First-principles data

crystal, space group, system, lab value, method, remark, formation energy from the elements [eV/atom]
B1 PbS, -, initial structure: rock salt, formation enthalpy = -100.4 kJ/mol (298 K), PET-MAD-S 1.6 (machine-learned potential), -, -0.7
TaW3N4, Pmm2, -, -, rSCAN, doubtful: it includes the strain energy of another functional's geometry, -0.5
RuCoNiSi6, P3m1, -, -, LDA, doubtful: it includes the strain energy of another functional's geometry, -0.5
Tl6GaSb, P-6m2, -, -, rev-vdW-DF2, doubtful: it includes the strain energy of another functional's geometry, 0.0